Simulation summary

(100) Fe2PdNi surface (I4/mmm, tetragonal), 3.6 Å thick film
functional: HSEsol
remark: doubtful: it includes the strain energy of another functional's geometry
surface energy per unit area: 2.04 J m⁻²

(100) LaZnAl surface (Imm2, orthorhombic), 4.6 Å thick film
functional: WC
remark: doubtful: it includes the strain energy of another functional's geometry
surface energy per unit area: 1.34 J m⁻²

(100) germanium oxide surface (Pna21, orthorhombic), 5.2 Å thick film
functional: HSE06
surface energy per unit area: 0.63 J m⁻²

(10-10) Hf2VN3 surface (P-3m1, trigonal), 10.8 Å thick film
functional: HSE12+SOC
remark: doubtful: it includes the strain energy of another functional's geometry
surface energy per unit area: 2.25 J m⁻²

(100) ScTiN surface (Pnma, orthorhombic), 10.6 Å thick film
functional: LDA
remark: doubtful: it includes the strain energy of another functional's geometry
surface energy per unit area: 2.08 J m⁻²

SrB2C2 (P4/mbm), (100) surface, 8.1 Å film
functional: r²SCAN+D3(BJ)-ATM+SOC
remark: doubtful: it includes the strain energy of another functional's geometry
surface energy per unit area: 2.04 J m⁻²

(001) YIr4Ga6 surface (I-42m, tetragonal), 9.2 Å thick film
functional: LDA
remark: doubtful: it includes the strain energy of another functional's geometry
surface energy per unit area: 1.98 J m⁻²

(001) Zr2Zn3 surface (Cmcm, orthorhombic), 6.3 Å thick film
functional: r²SCAN+SOC
remark: doubtful: it includes the strain energy of another functional's geometry
surface energy per unit area: 1.74 J m⁻²